Computed values

Tl3GeTe3 in P-1, No. 2 by r2SCAN+rVV10 → shear modulus 8 GPa, Young's modulus 20 GPa
cubic Laves phase Al2Y by DFT (r2SCAN) → share of the positive part of the expansion at 300 K that modes with a negative Grüneisen parameter cancel, by r2SCAN 0.00 %, mean linear thermal expansion at 300 K in the full quasi-harmonic approximation by r2SCAN 11.1 10⁻⁶/K
CrSCl (001) in Pmmn, No. 59 by r2SCAN+rVV10 → ionization energy 6.80 eV
Sn3Li4O8 in R-3m, No. 166 by hybrid DFT (HSE06) → theoretical least direct gap 3.99 eV, theoretical band gap with spin-orbit coupling 3.99 eV, density 5.27 g/cm³, energy above competing phases 131 meV/atom
BeP2 in C2/c by DD-r2SCANH → theoretical band gap 1.60 eV
Sn5Te6 in C2/m, No. 12, temperature: 300 by DFT (PBEsol) → share of the heat-carrying phonons' scattering that is by four-phonon collisions at 300 K by the Boltzmann equation in PBEsol 13.0 %, free path beyond which half of the heat is carried at 300 K by the Boltzmann equation in PBEsol 12.9 nm
InCuSeS in I212121, No. 24 by r2SCANh → net moment 0.00 μB/atom
InMg2CuSe4 in Pmn21, No. 31 by r2SCAN+rVV10 → theoretical band gap 1.14 eV